DFT results

[r2SCAN+rVV10] clean (110) facet of Mo, MoO2Cl2 adsorbed on a full inhibitor layer of C6H6 (bound by C6H6 → C6H5* + ½ H2; 2.6 per nm²), less one molecule per cell,, 1.54 nm² of surface per supercell: shortest distance from the molecule's O to the surface's Mo = 2.07 Å, minimum adsorbate–surface Mo–Mo distance = 2.52 Å, z(Mo, precursor) − z(top heavy atom, undisturbed layer) = -0.5 Å, q_Bader of the adsorbed molecule = -2.52 e